First-principles data

rough fcc Cu(111) surface with 0.5 monolayer of self-adatoms randomly distributed over lattice sites, mean over 2 configurations, 89 Å² surface unit cell by r2SCAN meta-GGA (remark: not checked against measurements) => share of surface-reflected electrons that conserve k∥ 0.37, share of reflected electrons that change band 0.00
a-In-Ga-O (cation ratio In:Ga = 3:1), O atom (bonded to 2 In and 1 Ga; 3.09 Å from the defect) at interstitial H (charge -1; as H on metal; nearest metals Ga at 1.5 Å, Ga at 3.0 Å, In at 3.0 Å, Ga at 3.1 Å and Ga at 3.2 Å) by HSE06 on r2SCAN geometries (remark: such values missed their lab check; a learned potential made the glass; usually not the lowest form at this charge) => NQCC C_Q for ¹⁷O 5.16 MHz
amorphous In-Ga-Zn oxide (In:Ga:Zn = 3:1:2), O atom (bonded to 2 In and 1 Ga; 2.85 Å from the defect) at interstitial H (charge +1; as a hydroxyl; nearest metals Zn at 2.2 Å, Ga at 2.5 Å, Ga at 2.8 Å, Zn at 2.8 Å and In at 3.0 Å) by LAK on r2SCAN geometries (remark: such values missed their lab check; a learned potential made the glass) => NQCC C_Q for ¹⁷O 4.00 MHz
substitutional Si at the Ru site 1.3 Å below the Al-terminated RuAl(100) surface by BEEF-vdW on rescaled rev-vdW-DF2 geometries (remark: the same calculation in rev-vdW-DF2 missed its lab check on pure metals) => formation energy of substitutional Si on the Ru site (referenced to the elemental solids) 1.52 eV, E$_{seg}$ (vs. equivalent site 4.3 Å deep, negative when this site is preferred) 0.77 eV
a free-standing (101) film of 5 cation layers cut from polar orthorhombic (Pca21) Hf0.5Zr0.5O2, polar axis c, Hf and Zr in alternate planes, bare by r2SCAN on r2SCAN+rVV10 geometries (remark: not checked against measurements; includes the effect of the field from its faces' net charge; it may have no barrier to the lower form; only metastable) => slab energy in excess of the bulk crystal divided by the total area of both surfaces 1.868 J/m^2, E$_{rel}$ (reference: bulk monoclinic P21/c) 912.8 meV per cation
polar orthorhombic (Pca2_1) ZrO$_2$, Gd on 6.25% of cation sites, Ti on 3.12% of cation sites, compensating O vacancies on 1.56% of O sites, 0 GPa, Zr$_{29}$Gd$_2$TiO$_{63}$ quasirandom supercell, single configuration by r2SCAN+rVV10 => average clamped static dielectric constant 27.5, ε$_a$ at fixed strain (static, long axis) 21.9, ε$_{22}$^S (static) 27.6, ε$_{cc}$(0) at fixed strain, c being the polar axis 32.8
Mn_Zr in free-standing monolayer 1T-ZrSe$_2$ by HSE06 hybrid DFT (remark: a hybrid suits the metal reservoir poorly; not checked against measurements) => formation energy when neutral (from α-Mn and hcp Zr) 3.33 eV
gas-phase reaction TaBr2 → TaBr + Br by a collision-limit estimate on ωB97M(2)//PBE0-D3(BJ) (remark: not checked against measurements; a ground state's spin is unsure; spin-orbit coupling is treated only roughly) => log10 of the upper limit to the high-pressure-limit rate constant (s⁻¹) at 200 °C -35.6, log10 of the upper limit to the high-pressure-limit rate constant (s⁻¹) at 300 °C -26.6, log10 of the upper limit to the high-pressure-limit rate constant (s⁻¹) at 400 °C -20.2
Ge–H bond-breaking reaction of GeH(SiH$_3$)(OH)–H, a cluster model for SiGe, with OH⁻(aq), plus 3 explicit H2O, etchant conc. 1 M, proceeding associatively on a path other than the lowest found by PBE0-D3(BJ)/SMD//B3LYP-D4 (remark: this method missed its lab check; ωB97M-V's barriers for Ge and SiGe are far above those from measured etch rates) => effective activation Gibbs energy at 25 °C (maximum rise above the lowest preceding minimum, reactants included) 103.6 kJ mol⁻¹
gas-phase conversion of ZrF$_4$ to Zr(HCOO)F$_3$ via protonolysis by HCOOH with release of HF by transition-state theory with Eckart tunneling on PW6B95-D3(BJ)//ωB97X-D3(BJ) (remark: the same calculation in ωB97M-V missed its lab check on rates; overstated, as the saddle lies below the reactants) => log₁₀ of the second-order rate constant (cm³ molecule⁻¹ s⁻¹) in the infinite-pressure limit at 100 °C -13.6, log₁₀ of the second-order rate constant (cm³ molecule⁻¹ s⁻¹) in the infinite-pressure limit at 200 °C -13.7, log₁₀ of the second-order rate constant (cm³ molecule⁻¹ s⁻¹) in the infinite-pressure limit at 300 °C -13.7, log₁₀ of the second-order rate constant (cm³ molecule⁻¹ s⁻¹) in the infinite-pressure limit at 400 °C -13.7
OH-terminated amorphous InGaZnO$_4$ (6.9 OH nm⁻²), reaction O-[C3H9Si]* + Hf(NMe2)4 → O-Hf(NMe2)3* + [C3H9Si]NMe2 (Hf(NMe2)4 = tetrakis(dimethylamido)hafnium) at a full inhibitor layer of (dimethylamino)trimethylsilane (bound by SiMe3(NMe2) + H* → SiC3H9* + C2H7N; 3.4 per nm²), less one molecule per cell,, supercell area 1.16 nm², p$_{gas}$ = 10 Pa by transition-state theory on HSE06-D3(BJ)//r2SCAN+rVV10 (remark: not checked against measurements; one patch of a glass that a learned potential made; the slab has a lower form; with estimated vibrations) => log k (base 10, k in s⁻¹) for the surface reaction from the adsorbed state at 250 °C -18.2
gas-phase conversion of BBr$_3$ to BBr$_2$I via protonolysis by HI with release of HBr by PW6B95-D3(BJ)//ωB97X-D3(BJ) (remark: the same calculation in ωB97M-V missed its lab check on activation energies) => ΔH‡(298 K) relative to separated reactants on the singlet surface 84.3 kJ mol⁻¹
CH$_3$NH$_2$ adsorbate on the silicon-terminated (112) face of tetragonal-phase WSi$_2$ by rev-vdW-DF2 (remark: this method missed its lab check on binding energies) => harmonic free energy of adsorption at 10 Pa and 200 °C -0.01 eV, harmonic free energy of adsorption at 10 Pa and 300 °C 0.23 eV, harmonic free energy of adsorption at 10 Pa and 400 °C 0.48 eV
a-In–Ga–Zn–O with cation ratio In:Ga:Zn = 2:1:1, metal atom (of those within 4 Å) whose 1s level changes most at an O vacancy (charge +2) by HSE06 ΔSCF on r2SCAN geometries (remark: not checked against measurements; a learned potential made the glass; without the cell's charged background, about 0.2 eV higher per unit of positive charge; some sites include a lasting rearrangement of the glass) => mean In 3d core-level binding-energy shift over the 6 sites bonded to 4 O (relative to the In mean in the defect-free film) 0.65 eV, mean In 3d core-level binding-energy shift over the 5 sites bonded to 5 O (relative to the In mean in the defect-free film) 0.50 eV
reaction Co(iPr-amd)* → Co* + iPr-amd* on Co/Si-terminated CoSi(100), iPr-amd: N,N'-diisopropylacetamidinate by rev-vdW-DF2 (remark: this method missed its lab check; DFT didn't follow the whole path) => activation energy (E$_a$) relative to the adsorbed reactant state 1.38 eV
(101) surface of α-cristobalite SiO$_2$ with a single-silanol density of 4.9 nm⁻², C atom (in a molecule with no bond to the surface; bonded to 3 H and Hf) of intact adsorbed Hf(MeCp)2Me(OMe), areal coverage of 0.61 per square nanometer by HSE06 ΔSCF on r2SCAN+rVV10 geometries (remark: its lab check passed, but had no case like this) => C 1s XPS peak position on a binding-energy scale zeroed at the adsorbate-free surface's vacuum level and calibrated with one measured line 288.52 eV